Simulation summary

| compound | space group | method | result |
|---|---|---|---|
| tetragonal CsNiF4 | P4/mmm | r2SCAN+U | maximum on-site magnetic moment 0.88 μ_B; magnetization 0.00 T; lowest energy among non-FM spin configurations, referenced to FM -7 meV per magnetic atom |
| cubic perovskite caesium calcium bromide | Pm-3m | HSE06 | theoretical lowest direct bandgap 5.97 eV |
| trigonal Eu2TeCl2 | P-3m1 | PBE | formation energy per atom -2.12 eV per atom |
| orthorhombic BaCuScSe3 | Cmcm | HSEsol | cell volume per atom 23.3 Å3/atom |
| SrLa2Ga2O7 | I4/mmm | PBE0 | formation energy per atom -2.83 eV per atom |
| monoclinic (CNCl)(CCl4) | Cc | r2SCAN+D4 | crystal density 1.76 g/cc |
| Tl2TcBr6 | Fm-3m | r2SCAN | crystal density 5.85 g/cc; ΔE vs. competing phases -75 meV per atom; cohesive energy of the solid 2.88 eV per atom |
| tetragonal MnAuF6 | I4/mmm | r2SCAN+U | magnetization M 0.00 Bohr magnetons per atom |
| monoclinic AuTaCl7 | C2 | r2SCAN+D4 | magnetization M 0.00 Bohr magnetons per atom |
| rhombohedral Zr5B6H4 | R-3m | PBE | magnetization M 0.00 Bohr magnetons per atom |
| tetragonal Ag2HgCl6 | I4_1/amd | r2SCAN+rVV10 | magnetization M 0.00 Bohr magnetons per atom |
| cubic Ni2CoSi | F-43m | r2SCAN | formation energy per atom -0.28 eV per atom |
| Ni5ZnGa2 | Pmm2 | r2SCAN | cell volume per atom 11.4 Å3/atom |
| Na2NiCl6 | Fm-3m | r2SCAN+rVV10 | cell volume per atom 21.8 Å3/atom |
| orthorhombic TaVW2 | Immm | r2SCAN | elastic shear modulus 73 GPa; Young's modulus 201 GPa |
| tetragonal BaAg2GeS4 | I-42m | an optimally tuned hybrid (PBE-based, with a spin-orbit correction) | excess of the minimum direct energy gap over Eg as predicted by the optimally tuned hybrid 0.50 eV |